We ran r2SCAN meta-GGA on amorphous Ga0.66In0.23Si0.11O1.555 (remark: a learned potential made the glass) and found that its static dielectric constant is 11.119.
When amorphous Zn0.58In0.42O1.21 is calculated with r²SCAN+rVV10 (remark: a learned potential made the glass), the mass density ρm is 6.28 g cm⁻³.
When amorphous Sb0.17Se0.83 is calculated with r²SCAN+rVV10 (remark: a learned potential made the glass), the harmonic cV at 100 K is 0.217 J/(g K), the harmonic cV at 150 K is 0.250 J/(g K), the harmonic cV at 200 K is 0.265 J/(g K), the harmonic cV at 250 K is 0.273 J/(g K), the harmonic cV at room temperature is 0.278 J/(g K) and the harmonic cV at 400 K is 0.283 J/(g K).
We ran r²SCAN+rVV10 on amorphous C-H (42 at.% H, balance C, density 1.944 g/cm³) (remark: a learned potential made the glass; the glass is under strong stress; this method failed its lab check; its conductivities tend to be low) and found that its Allen–Feldman κ at 600 K is 1.58 W m⁻¹ K⁻¹.